r²SCAN run on Rh (Im-3m) finished: ρ_calc = 11.96 g/cm^3, average nearest-neighbor distance = 2.648 Å, a-axis lattice constant = 3.058 Å, smallest separation between any rhodium atom and another atom = 2.648 Å; vs lab value: Rh (Fm-3m): density = 12.41 g/cm³ (at STP)